First-principles data

compound; space group; case; functional; remark; result
LaZn5Ga2; No. 71; Sn-for-Ga substitution (Sn(Ga)), sublattice concentration 1/8; DFT-PBEsol; -; substitutional energy 0.45 eV
Mg3ScNi4; No. 123; (110) facet, d_slab = 8.7 Å; DFT-r2SCAN; -; "mean nearest-neighbour distance 2.555 Å; film thickness (nucleus to nucleus) 6.997 Å; separation of the closest pair of atoms 2.479 Å"
BaAuZn2Si; I4mm; (100) surface, 8.8 Å film; DFT (LDA); doubtful: it includes the strain energy of another functional's geometry; surface energy σ 0.98 J/m²
Ga3Al2PAs4; Cm; (010) surface, 8.0 Å film; TM; doubtful: it includes the strain energy of another functional's geometry; surface energy σ 0.80 J/m²
CaCuSb; No. 194; (11-20) facet, d_slab = 4.4 Å; DFT-r2SCAN; -; calculated band-gap energy 1.32 eV
YbAu2; No. 139; (110) facet, d_slab = 10.3 Å; DFT-HSE06; -; work function φ 3.35 eV
YScPd2Ga2; P-3m1; (11-20) surface, 8.8 Å film; PET-OMat-S (machine-learned potential); -; surface energy σ 1.35 J/m²
W3MoS2Se6; No. 8; Ta-for-W substitution (Ta(W)) (next to 6 Se), sublattice concentration 1/6; vdW-DF-cx; doubtful: it includes the strain energy of another functional's geometry; substitutional energy -0.69 eV
Cu2CdSiTe4; No. 39; -; PET-MAD-S 1.6 (machine-learned potential); -; E_form -0.17 eV/atom
La2AgAs2S; No. 12; -; DFT-HSE06; -; mean S–neighbor distance (4 nearest neighbors) 2.780 Å
SrRuSb2; P4/nmm; (100) surface, 10.9 Å film; DFT-PBEsol; -; surface energy σ 1.08 J/m²
Bi4Sb2SeTe8; No. 8; -; r2SCAN+D3(BJ); -; directionally averaged hole effective mass (harmonic mean) 0.228 m₀
Sc8Pt6SnGe; No. 42; -; DFT-r2SCAN; -; "crystal density 9.257 g/cm3; mean nearest-neighbour distance 2.723 Å; unit cell dimension a 6.938 Å; unit-cell parameter b 8.712 Å; unit-cell parameter c 20.43 Å; mean Ge–neighbor distance (9 nearest neighbors) 2.857 Å"
InBiO2; No. 166; (10-10) facet, d_slab = 8.7 Å; SevenNet-l3i5 (machine-learned potential); -; surface energy σ 0.41 J/m²
Ba8Sb4OH2; No. 139; neutral H vacancy (V(H)), 30-site supercell; DFT-PBEsol; doubtful: the moment doesn't fit the electron count, so bands are partly filled on this k-mesh; "total magnetization of the cell 0.838 Bohr magnetons; largest atomic spin magnetic moment 0.066 Bohr magnetons"
RhPd4Ni4; No. 139; (100) facet, d_slab = 7.9 Å; DFT-HSE06; doubtful: it includes the strain energy of another functional's geometry; surface energy σ 1.37 J/m²
TaOCl2Br; No. 12; Te-for-Cl substitution (Te(Cl)) (2-fold site), sublattice concentration 1/12; RS-DDH; -; "calculated largest energy gap near the Fermi level 2.781 eV; calculated HOMO-LUMO energy gap ΔE_HL 2.781 eV; total magnetization of the cell 1 Bohr magnetons; largest atomic spin magnetic moment 0.640 Bohr magnetons"
HfS3; P21/m; Ce substituting for Hf, 1 in 12; r2SCAN+D3(BJ); -; "unit cell dimension a 5.130 Å; unit-cell parameter b 3.631 Å; unit-cell parameter c 8.984 Å; average nearest-neighbor distance at the 8-coordinate dopant site 2.763 Å; lattice volume change on a per-atom basis 1.688 %"
WMo2Se4Te2; No. 8; -; r2SCAN+D3(BJ); -; E_form -0.53 eV/atom
ordered Ir2Te1.25S1.75; No. 1; -; DFT-PBEsol; -; V/N 18.5 Å^3/atom
CoNi2; -; (001) slab, ≈12-Å-thick layer, film plane {111} in the underlying cubic frame, outermost Ni exchanged for Pt; DFT-PBEsol; -; work function φ 5.48 eV
ZrS2; -; sheet; DFT-r2SCAN; -; "unit cell dimension a 3.693 Å; out-of-plane distance between the outermost atoms 2.871 Å"
ScPoBr; No. 59; 2D slab, 1L nanosheet; r2SCAN+D3(BJ)-ATM; -; cleavage energy E_cl 0.20 J/m²
SrAgIn; No. 189; -; DFT-r2SCAN; -; V/N 27.2 Å^3/atom
BaLaPd2Sb2; No. 164; -; MACE-MPA-0 (machine-learned potential); -; compression modulus 59 GPa
1T-PtSe2; No. 164; -; DFT-r2SCAN; -; mean density of states in a window of roughly ±0.4 eV centred on E_F 0.221 states/eV per atom
SrPbSn2O6; I-42m; -; optB88-vdW; -; E_form -1.99 eV/atom
Cu3Zn; P63/mmc; Au substituting for Zn, 1 in 6; DFT-r2SCAN; -; mean density of states in a window of roughly ±0.4 eV centred on E_F 0.254 states/eV per atom
MoCoGe; No. 62; (001) facet, d_slab = 10.4 Å; DFT-HSE06; -; mean density of states in a window of roughly ±0.2 eV centred on E_F 0.603 states/eV per atom
InGaNSb; No. 31; O-for-N substitution (O(N)), sublattice concentration 1/8; DFT-HSE06; doubtful: it includes the strain energy of another functional's geometry; substitutional energy -1.95 eV
Ag5Cu4; No. 157; (10-10) facet, d_slab = 16.5 Å; N12; doubtful: it includes the strain energy of another functional's geometry; surface energy σ 1.10 J/m²
Ba2LaNbO6; No. 148; neutral Ba vacancy (V(Ba)), 30-atom cell, μ_i = μ_i(pure element); DFT-HSE06; doubtful: it includes the strain energy of another functional's geometry; formation energy 7.72 eV